DFT results

* trigonal Ba3CaPa2O9 [P-3m1]: r2SCAN with spin–orbit coupling valence-band spin splitting 0.00 meV, VB spin-splitting coefficient α 0.00 eV Å, spin splitting ΔCB 0.00 meV, conduction band spin splitting parameter αc 0.00 eV Å